First-principles data

When a Ga atom (bonded to 4 O; 2.82 Å from the defect) at an O vacancy with one H 2.9 Å away (charge -1; as H on metal; the missing O was bonded to 3 Ga; the metals nearest to the vacant site are Ga at 1.5 Å, Ga at 1.6 Å, Ga at 2.1 Å, Ga at 3.1 Å and Ga at 3.5 Å) in amorphous Ga-Zn-O with Ga:Zn = 5:1 is calculated with HSE06 on r²SCAN geometries (remark: such values missed their lab check; a learned potential made the glass; metals trap two of the electrons), the quadrupole coupling C_Q of ⁷¹Ga is 25.9 MHz.